DFT-HSE06 gives NaPO$_{3}$ (space group P$\bar{1}$) a calculated band gap of 7.20 eV.
DFT-r2SCAN predicts that MgZnSeS (space group P3m1) has a net spin moment of 0.00 μB/atom.
DFT-r2SCAN predicts that LuCoAl (space group Amm2) has a root mean square Fermi velocity of 1.77 10⁵ m/s, an unscreened plasma frequency along a of 1.27 eV, a b-axis plasma energy ħω_p of 1.87 eV and a plasma energy along the c direction of 1.73 eV.
a hydrogen-like model (on r2SCAN's band mass) predicts that lithium in an interstitial position in YTa$_{3}$N$_{6}$ (space group P2$_{1}$/m) (remark: a hydrogen-like estimate) has a donor energy level below the bottom of the conduction band of 0.00 eV and an ionisation energy of the defect's deepest level with respect to the closer band edge of 0.00 eV.